DFT results

orthorhombic zinc germanium nitride, (010) surface plane, slab thickness = 13.0 Å | PBEsol | electron affinity (EA) 4.54 eV
ordered Ga0.5Al0.5N (P3m1) | PBEsol | a-axis length 3.147 Å | cell parameter along the c axis 10.18 Å | calculated density 4.744 g/cm^3 | average nearest-neighbor distance 1.911 Å | minimum interatomic distance 1.898 Å
ordered Si1.5Ge1.5N4 (C2) | PBE+D2 | electron effective mass 0.37 m_0
CdCl2-type nickel chloride, free-standing 2D crystal, layer count 1 | LDA | calculated band-gap energy 0.75 eV [experiment: bulk NiCl2 (R-3m): band gap = 4.7 eV]
ordered Hg0.5Cd0.5Se0.5Te0.5 (R3m), (11-20) surface plane, slab thickness = 4.6 Å | PET-MAD-S 1.6 (machine-learned potential) | surface energy 0.21 J/m2
indium vanadate-V, neutral antisite vanadium on the In sublattice, 24-site supercell | PBE | mean outward relaxation of the nearest neighbours around the defect -0.187 Å | maximum host-atom displacement 0.332 Å
Ge2SiC (P3m1), neutral Ge monovacancy (V_Ge) (next to 1 C), 32-site supercell | r2SCAN | mean density of states in a window of roughly ±0.4 eV centred on EF 0.130 states/eV per atom
ordered AlP0.2As0.6Sb0.2 (Imm2), (010) surface plane, slab thickness = 8.2 Å | PBE | electron affinity (EA) 4.21 eV
Cu2FeSnSe4 (I-42m), neutral C interstitial, 32-atom cell | PBEsol (remark: doubtful) | total spin moment ms of the cell 1.691 Bohr magnetons
As2S2Te (I4_1md) | rev-vdW-DF2 | atomic volume 25.8 Å3/atom
BeCd4Se2Te3 (Cm), (010) surface plane, slab thickness = 4.3 Å | HSE06@PBE | electron affinity (EA) 3.25 eV
Ga2NAs (P3m1) | PET-OMAD-S (machine-learned potential) | atomic volume 16.7 Å3/atom
Hg4Te3Se (P-43m) | rSCAN (remark: doubtful: it includes the strain energy of another functional's geometry) | heat of formation -0.20 eV per atom
ordered GaSe0.75S0.25 (P3m1), I substitutional on Se (I_Se) (site 1 of 3), doped with 8.33% iodine | PBE+D3(BJ) | calculated widest band gap in the vicinity of the Fermi level 0.653 eV | calculated E_LUMO − E_HOMO 0.000 eV
SrAg4Sb2 (R-3m), (10-10) surface plane, slab thickness = 4.1 Å | r2SCAN | electron work function 3.73 eV
Heusler FeCo2Ge (Fm-3m), (110) surface plane, slab thickness = 8.0 Å | PBE (remark: doubtful: it includes the strain energy of another functional's geometry) | surface energy 1.68 J/m2